crystal & case & theory & remark & result \\
\hline
low-k organosilicate glass (SiCOH) with a 1:1 CH3:Si ratio (Si$_{22}$C$_{22}$O$_{33}$H$_{66}$ supercell) & reaction Si-O + H2S → Si-SH + H-O of one molecule with one Si-O bond, single site chosen for a low-energy transition state: bond length 1.63 Å, Si under attack with 3 O and 1 C neighbors, departing O with 2 Si neighbors and a bond angle of 132° & rev-vdW-DF2 on r2SCAN+rVV10 geometries & the same calculation in r2SCAN+rVV10 missed its lab check on reaction energies; the glass is a bond-switching model & Δ$_r$E relative to the infinitely separated molecule and glass, negative if exoergic 0.60 eV \\
CH$_3$OH* dissociation to CH$_2$OH* + H* on CH$_2$CHCHCH$_2$/Mo(110) with 1.8 CH$_2$CHCHCH$_2$ species/nm² & supercell area of 1.12 nm² & RPBE//rev-vdW-DF2 & not checked against measurements; the layer has a lower arrangement that the search missed & Δ$_r$E for separately adsorbed species -0.40 eV \\